Simulation summary

formula  space group  functional  result
U2ClF6  C2/m  r²SCAN+U  E_f -3.73 eV/atom
Zn₂PdO₄  P4₁22  r²SCAN  nearest-neighbour Zn–O distance 1.96 Å; nearest-neighbour Pd–O distance 1.99 Å